We ran r2SCAN molecular dynamics on the recoil ejection of ZnCl from the surface of amorphous InGaZnO4 slab, bare before 7.7 HCl per nm² were added (outward-normal kick to the whole ZnCl group incl. shared ligands, 1 Zn-O, 2 Zn-Cl and 1 Cl-Zn bonds to the surface, Zn 0.91 Å below the highest atom, 1.16 nm² cell, 0 K, one trajectory, 5.208 eV recoil, departing fragment = kicked atoms plus ligands that stayed on them, minus any that broke away) (remark: may be off, as the trajectory didn't conserve energy well; a learned potential made the glass) and found that its greatest force pulling the departing fragment back is 2.69 eV/Å and its rise of the departing fragment at the greatest force is 0.71 Å.
When the recoil ejection of W from the surface of initially clean W(110) with 21.2 H atoms added per nm² (kick along the outward normal to the W atom, which has 10 W-W and 4 W-H bonds to the surface and lies 1.21 Å below the highest atom, 0.85 nm² cell at 0 K, one trajectory after a recoil of 10.82 eV, the departing fragment being the kicked atoms with any ligands that hung on them, less any that have broken away) is calculated with r2SCAN molecular dynamics, the greatest force pulling the departing fragment back is 3.89 eV/Å and the rise of the departing fragment at the greatest force is 2.26 Å.